Computed values

NHNH adsorbed on Rh(211) by detailed balance with unit sticking on optB88-vdW//rev-vdW-DF2 (remark: the same calculation in rev-vdW-DF2 missed its lab check on binding energies) → log10 of the desorption rate constant in s⁻¹ (200 °C) -8.3, log10 of the desorption rate constant in s⁻¹ (300 °C) -3.8, log10 of the desorption rate constant in s⁻¹ (400 °C) -0.6
C(CH2CH3)CH2CH2CH2CH2CH ring adsorbed on Ru(0001) by detailed balance with unit sticking on rev-vdW-DF2 (remark: this method missed its lab check on binding energies) → log10 of the desorption rate constant in s⁻¹ (200 °C) 1.2, log10 of the desorption rate constant in s⁻¹ (300 °C) 4.1, log10 of the desorption rate constant in s⁻¹ (400 °C) 6.2
adsorbed CH3C(CH2)NCCH2 on Si-terminated NiSi2(111) by detailed balance with unit sticking on RPBE//rev-vdW-DF2 (remark: the same calculation in rev-vdW-DF2 missed its lab check on binding energies) → log10 of the desorption rate constant in s⁻¹ (200 °C) 7.8, log10 of the desorption rate constant in s⁻¹ (300 °C) 9.9, log10 of the desorption rate constant in s⁻¹ (400 °C) 11.3
CH2CHCCH adsorbed on the Mo (111) facet by detailed balance with unit sticking on r2SCAN+rVV10//rev-vdW-DF2 (remark: the same calculation in rev-vdW-DF2 missed its lab check on binding energies) → log10 of the desorption rate constant in s⁻¹ (200 °C) -29.4, log10 of the desorption rate constant in s⁻¹ (300 °C) -21.0, log10 of the desorption rate constant in s⁻¹ (400 °C) -15.0
SiI3CH3 adsorbed on Si-terminated tetragonal MoSi2(112) by detailed balance with unit sticking on optB88-vdW//rev-vdW-DF2 (remark: the same calculation in rev-vdW-DF2 missed its lab check on binding energies) → log10 of the desorption rate constant in s⁻¹ (200 °C) 8.5, log10 of the desorption rate constant in s⁻¹ (300 °C) 10.0, log10 of the desorption rate constant in s⁻¹ (400 °C) 10.9
HiPr-amd adsorbed on Al/Ni-terminated NiAl(110), HiPr-amd: N,N'-diisopropylacetamidine by detailed balance with unit sticking on r2SCAN+rVV10//rev-vdW-DF2 (remark: the same calculation in rev-vdW-DF2 missed its lab check on binding energies) → log10 of the desorption rate constant in s⁻¹ (200 °C) 3.9, log10 of the desorption rate constant in s⁻¹ (300 °C) 6.4, log10 of the desorption rate constant in s⁻¹ (400 °C) 8.2
SiHCl3 adsorbed on Si/Ti-terminated C54-TiSi2(131) (axes a < b < c) by detailed balance with unit sticking on rev-vdW-DF2 (remark: this method missed its lab check on binding energies) → log10 of the desorption rate constant in s⁻¹ (200 °C) 6.6, log10 of the desorption rate constant in s⁻¹ (300 °C) 8.2, log10 of the desorption rate constant in s⁻¹ (400 °C) 9.3
AlH3(N(CH3)3) adsorbed on Cu(111) by detailed balance with unit sticking on RPBE//rev-vdW-DF2 (remark: the same calculation in rev-vdW-DF2 missed its lab check on binding energies) → log10 of the desorption rate constant in s⁻¹ (200 °C) 11.8, log10 of the desorption rate constant in s⁻¹ (300 °C) 12.6, log10 of the desorption rate constant in s⁻¹ (400 °C) 13.2
Cu(iPr-amd) adsorbed on Al-terminated θ-CuAl2(001), iPr-amd: N,N'-diisopropylacetamidinate by detailed balance with unit sticking on RPBE//rev-vdW-DF2 (remark: the same calculation in rev-vdW-DF2 missed its lab check on binding energies) → log10 of the desorption rate constant in s⁻¹ (200 °C) -9.6, log10 of the desorption rate constant in s⁻¹ (300 °C) -4.5, log10 of the desorption rate constant in s⁻¹ (400 °C) -0.9
Ru(EtCp)2 adsorbed on Al-terminated RuAl(100) by detailed balance with unit sticking on optB88-vdW//rev-vdW-DF2 (remark: the same calculation in rev-vdW-DF2 missed its lab check on binding energies) → log10 of the desorption rate constant in s⁻¹ (200 °C) 8.7, log10 of the desorption rate constant in s⁻¹ (300 °C) 10.2, log10 of the desorption rate constant in s⁻¹ (400 °C) 11.2
CH2CCH2 adsorbed on IrAl(110) exposing both Al and Ir atoms by detailed balance with unit sticking on r2SCAN+rVV10//rev-vdW-DF2 (remark: the same calculation in rev-vdW-DF2 missed its lab check on binding energies) → log10 of the desorption rate constant in s⁻¹ (200 °C) -2.8, log10 of the desorption rate constant in s⁻¹ (300 °C) 0.7, log10 of the desorption rate constant in s⁻¹ (400 °C) 3.2
Si2H6 adsorbed on Si-terminated CoSi2(111) by detailed balance with unit sticking on r2SCAN+rVV10//rev-vdW-DF2 (remark: the same calculation in rev-vdW-DF2 missed its lab check on binding energies; an adsorbed state has a lower form, perhaps behind a barrier) → log10 of the desorption rate constant in s⁻¹ (200 °C) 12.0, log10 of the desorption rate constant in s⁻¹ (300 °C) 12.4, log10 of the desorption rate constant in s⁻¹ (400 °C) 12.7
NHNH adsorbed on the W (110) facet by detailed balance with unit sticking on r2SCAN+rVV10//rev-vdW-DF2 (remark: the same calculation in rev-vdW-DF2 missed its lab check on binding energies) → log10 of the desorption rate constant in s⁻¹ (200 °C) -27.0, log10 of the desorption rate constant in s⁻¹ (300 °C) -19.3, log10 of the desorption rate constant in s⁻¹ (400 °C) -13.9
H2 adsorbed on the Ni (111) facet by detailed balance with unit sticking on optB88-vdW//rev-vdW-DF2 (remark: the same calculation in rev-vdW-DF2 missed its lab check on binding energies) → log10 of the desorption rate constant in s⁻¹ (200 °C) 12.5, log10 of the desorption rate constant in s⁻¹ (300 °C) 12.7, log10 of the desorption rate constant in s⁻¹ (400 °C) 12.9
SiF3N(CH3)2 adsorbed on Ni-terminated δ-Ni2Si(100) (axes b < a < c) by detailed balance with unit sticking on r2SCAN+rVV10//rev-vdW-DF2 (remark: the same calculation in rev-vdW-DF2 missed its lab check on binding energies) → log10 of the desorption rate constant in s⁻¹ (200 °C) 4.4, log10 of the desorption rate constant in s⁻¹ (300 °C) 6.8, log10 of the desorption rate constant in s⁻¹ (400 °C) 8.4
Al(CH3CH(CH2)CH3)I2 adsorbed at the (110) face of Al3Ti with Al termination by detailed balance with unit sticking on rev-vdW-DF2 (remark: this method missed its lab check on binding energies; an adsorbate has partly split; some starts fell apart, so it may be short-lived) → log10 of the desorption rate constant in s⁻¹ (200 °C) -4.1, log10 of the desorption rate constant in s⁻¹ (300 °C) -0.3, log10 of the desorption rate constant in s⁻¹ (400 °C) 2.4
Ti(N(CH3)2)2Cl2 adsorbed on Al-terminated γ-TiAl(110) by detailed balance with unit sticking on rev-vdW-DF2 (remark: this method missed its lab check on binding energies) → log10 of the desorption rate constant in s⁻¹ (200 °C) -2.0, log10 of the desorption rate constant in s⁻¹ (300 °C) 2.1, log10 of the desorption rate constant in s⁻¹ (400 °C) 5.0
Ta((CH3)3CN)(N(CH3)2)3 adsorbed on Al-terminated Al3Ta(110) by detailed balance with unit sticking on rev-vdW-DF2 (remark: this method missed its lab check on binding energies) → log10 of the desorption rate constant in s⁻¹ (200 °C) -3.3, log10 of the desorption rate constant in s⁻¹ (300 °C) 1.2, log10 of the desorption rate constant in s⁻¹ (400 °C) 4.4
HF adsorbed on the Ir (211) facet by detailed balance with unit sticking on r2SCAN+rVV10//rev-vdW-DF2 (remark: the same calculation in rev-vdW-DF2 missed its lab check on binding energies) → log10 of the desorption rate constant in s⁻¹ (200 °C) 10.1, log10 of the desorption rate constant in s⁻¹ (300 °C) 10.7, log10 of the desorption rate constant in s⁻¹ (400 °C) 11.1
Al(iPr2AMD)Cl2 adsorbed on CoAl(110) with mixed Al–Co termination, iPr-amd: N,N'-diisopropylacetamidinate by detailed balance with unit sticking on r2SCAN+rVV10//rev-vdW-DF2 (remark: the same calculation in rev-vdW-DF2 missed its lab check on binding energies; the program warned about an electronic state; the slab's lower magnetic state isn't used) → log10 of the desorption rate constant in s⁻¹ (200 °C) -0.1, log10 of the desorption rate constant in s⁻¹ (300 °C) 3.5, log10 of the desorption rate constant in s⁻¹ (400 °C) 6.0
chlorine adatom at the silicon-terminated (112) face of tetragonal WSi2 by detailed balance with unit sticking on r2SCAN+rVV10//rev-vdW-DF2 (remark: the same calculation in rev-vdW-DF2 missed its lab check on binding energies) → log10 of the desorption rate constant in s⁻¹ (200 °C) -27.3, log10 of the desorption rate constant in s⁻¹ (300 °C) -20.1, log10 of the desorption rate constant in s⁻¹ (400 °C) -15.0
CH(CH3)CH2CH2CH2CH2 ring adsorbed on Pt(111) by detailed balance with unit sticking on r2SCAN+rVV10//rev-vdW-DF2 (remark: the same calculation in rev-vdW-DF2 missed its lab check on binding energies) → log10 of the desorption rate constant in s⁻¹ (200 °C) 6.2, log10 of the desorption rate constant in s⁻¹ (300 °C) 8.0, log10 of the desorption rate constant in s⁻¹ (400 °C) 9.3
SiHF3 adsorbed on NiSi(111) exposing both Ni and Si atoms by detailed balance with unit sticking on optB88-vdW//rev-vdW-DF2 (remark: the same calculation in rev-vdW-DF2 missed its lab check on binding energies) → log10 of the desorption rate constant in s⁻¹ (200 °C) 12.3, log10 of the desorption rate constant in s⁻¹ (300 °C) 12.7, log10 of the desorption rate constant in s⁻¹ (400 °C) 12.9